According to GGA-PBEsol, adsorbed atomic C on the (110) surface of W in Im-3m (unreconstructed, with the step along [1-11], on the vicinal (5 4 -1) surface with terraces 11.6 Å wide, one C per 8.2 Å of step, with C in the terrace's middle, bonded to 2 W of the terrace) (remark: not checked against measurements; on a coarse k-mesh; may be a saddle) has an energy relative to the most stable mid-terrace site of 1 eV.